First-principles data

According to SevenNet-l3i5 (machine-learned potential), Li3AgMg2C4O12 (P1) has an elastic Debye temperature θD of 369.1 K.
At the PET-OMAD-S (machine-learned potential) level, SnSi2 (No. 8) shows an elastic Debye temperature θD of 326.7 K.